Simulation summary

When the reaction Mo(CO)6 → Mo(CO)5* + CO on noncrystalline SiO2 with a surface Si-CH3 concentration of 4.1 per nm² (1.45 nm² cell, gas at 10 Pa) is calculated with transition-state theory on HSE06-D3(BJ)//r²SCAN+rVV10 (remark: r2SCAN+rVV10 missed its lab check on sticking probabilities; may include the release of crowding strain; one patch of a glass that a learned potential made; the slab may have a lower form), the Arrhenius activation energy referenced to the adsorbed state at 250 °C is 1.32 eV, the log10 of the surface reaction rate constant relative to the adsorbed state, k in s⁻¹, T = 250 °C is 1.0, the log10(k_rev/s⁻¹) at 250 °C is 9.1 and the log10 of the reactive sticking coefficient at 250 °C is -10.4. When the reaction N-H* + Hf(OiPr)4 → N-Hf(OiPr)3* + iPrOH (Hf(OiPr)4 = tetraisopropoxohafnium) at a full inhibitor layer of acetylacetone (enol) (bound by Hacac + NH2* → C5H7O2* + NH3; 3.4 per nm²), less one molecule per cell, on amorphous Si3N4 with 4.3 NH2 and 4.3 NH per nm² (1.16 nm² cell, gas at 10 Pa) is calculated with transition-state theory on ωB97M-V//r²SCAN+rVV10 (remark: not checked against measurements; crowded by its periodic images; from a constrained structure, not a true saddle; its edge-sharing tetrahedra may be unusually reactive; one patch of a glass that a learned potential made; the slab has a lower form; with estimated vibrations), the Arrhenius activation energy referenced to the adsorbed state at 250 °C is 2.48 eV and the log10 of the surface reaction rate constant relative to the adsorbed state, k in s⁻¹, T = 250 °C is -10.8. When the reaction Hf(NMe2)4 → C8H23HfN4* + H* (by C-H scission; Hf(NMe2)4 = tetrakis(dimethylamido)hafnium) at a full inhibitor layer of ethanol (bound by EtOH → C2H5O* + ½ H2; 5.7 per nm²), less one molecule per cell, on clean ruthenium (0001) surface (1.57 nm² cell, gas at 10 Pa) is calculated with transition-state theory on r²SCAN+rVV10 (remark: not checked against measurements; an unconfirmed saddle; the inhibitors move aside, over an unknown barrier; with estimated vibrations), the Arrhenius activation energy referenced to the adsorbed state at 250 °C is 0.33 eV, the log10(A / s⁻¹) for the reaction from the adsorbed state at 250 °C is 8.6, the log10 of the surface reaction rate constant relative to the adsorbed state, k in s⁻¹, T = 250 °C is 5.5, the log10(k_rev/s⁻¹) at 250 °C is 6.3 and the log10 of the reactive sticking coefficient at 250 °C is -9.2. When the reaction [C6H5S]* + Mo(CO)6 → [C6H5S]Mo(CO)5* + CO at a full inhibitor layer of benzenethiol (bound by PhSH + OH* → C6H5S* + H2O; 2.7 per nm²), less one molecule per cell, on a-Al2O3 with an OH site density of 7.2 sites/nm² (1.11 nm² cell, gas at 10 Pa) is calculated with transition-state theory on optB88-vdW//r²SCAN+rVV10 (remark: not checked against measurements; one patch of a glass that a learned potential made; the slab has a lower form; with estimated vibrations), the Arrhenius activation energy referenced to the adsorbed state at 250 °C is 1.03 eV, the log10 of the surface reaction rate constant relative to the adsorbed state, k in s⁻¹, T = 250 °C is 3.2, the log10(k_rev/s⁻¹) at 250 °C is 6.8 and the log10 of the reactive sticking coefficient at 250 °C is -6.9. When the reaction MeSH → SMe* + H* (by S-H scission, on the surface's metal atoms; MeSH = methanethiol) on pristine TiN(100) (1.16 nm² cell, gas at 10 Pa) is calculated with transition-state theory on optB88-vdW//r²SCAN+rVV10 (remark: r2SCAN+rVV10 missed its lab check on sticking probabilities; a structure isn't fully relaxed), the Arrhenius activation energy referenced to the adsorbed state at 250 °C is 0.49 eV, the log10 of the surface reaction rate constant relative to the adsorbed state, k in s⁻¹, T = 250 °C is 7.8, the log10(k_rev/s⁻¹) at 250 °C is 5.0 and the log10 of the reactive sticking coefficient at 250 °C is -1.8. We ran transition-state theory on rev-vdW-DF2//r²SCAN+rVV10 on the reaction Hf(NMe2)4 → C8H23HfN4* + H* (by C-H scission; Hf(NMe2)4 = tetrakis(dimethylamido)hafnium) at a full inhibitor layer of C6H6 (bound by C6H6 → C6H5* + ½ H2; 2.7 per nm²), less one molecule per cell, on clean tungsten (110) surface (1.48 nm² cell, gas at 10 Pa) (remark: not checked against measurements; with estimated vibrations) and found that its Arrhenius activation energy referenced to the adsorbed state at 250 °C is 0.51 eV, its log10 of the surface reaction rate constant relative to the adsorbed state, k in s⁻¹, T = 250 °C is 8.2, its log10(k_rev/s⁻¹) at 250 °C is 1.0 and its log10 of the reactive sticking coefficient at 250 °C is -6.0.